Mg0.875Zn0.125V2O4 [I41/a], random substitutional alloy; r2SCAN+U; formation enthalpy -2.65 eV atom⁻¹
AgZnPS4 [Pna21], (010) surface, ending in ZnS over S, from the bulk band edges; DFT-HSE06; electron affinity χ 3.42 eV